- orthorhombic Lu5Ge3 (space group Pnma): DFT (r2SCAN) (remark: the magnetic order is undecided) magnetic moment 0.1 μB/atom
- rhombohedral ThMo6Se8 (space group R-3), neutral Se vacancy, Se-rich: DFT (r2SCAN) defect formation enthalpy ΔHf 3.1 eV
- tetragonal HfSiAs (space group P4/nmm): DFT (r2SCAN) cell volume per atom 18 Å³/atom
- tetragonal Co4Ga3Al (space group I4/mmm): DFT (r2SCAN) formation energy -0.3 eV/atom
- tetragonal Cu2CdHfS4 (space group I-4): DFT (r2SCAN) shear modulus 19 GPa, tensile modulus 52 GPa
- rhombohedral GaGeSe (space group R-3m): the study of doping limits (r2SCAN+rVV10, against HSE06's band edges) EF − EV at the p-type doping limit -0.79 eV, upper limit of the Fermi level under n-type doping, measured down from the CBM -0.24 eV
- Ti5O7N2 (space group C2/m): hybrid DFT (HSE06) calculated smallest direct band-gap energy Eg,dir 2.59 eV, ρ 3.96 g/cm³, energy above the convex hull of competing phases 51 meV per atom
- orthorhombic Ca2GaAlO5 (space group Ima2): hybrid DFT (HSE06) calculated E_gap 4.5 eV
- Gd2O2(CO3) (space group Pnma): DFT (r2SCAN) magnetic moment 0.0 μB/atom
- trigonal Ir5HgPb2Sn4 (space group P-3m1): DFT (r2SCAN) formation energy -0.1 eV/atom
- tetragonal CaTb3Y12N16 (100) surface (space group P4/mmm): RPBE DFT-RPBE adsorption energy E_ads of H -0.92 eV, DFT-RPBE adsorption energy E_ads of Cl -3.26 eV, RPBE adsorption energy difference E_ads(H) − E_ads(Cl) 2.34 eV
- orthorhombic Ni8PdPt3Ir4O32 (space group Pmmm): DFT (r2SCAN) shear modulus 79 GPa, tensile modulus 207 GPa
- orthorhombic TiTaNbMo2Tc2 (space group Cmmm): DFT (r2SCAN) formation energy -0.4 eV/atom
- monoclinic Ta2MoO6 (space group C2/m): r2SCAN+U calculated smallest direct band-gap energy Eg,dir 2.25 eV
- orthorhombic MgZnO2 (space group Pmc2_1): DFT (r2SCAN) cell volume per atom 12 Å³/atom
- hexagonal NaB3C2N2 (space group P-6): DFT (r2SCAN) cell volume per atom 11 Å³/atom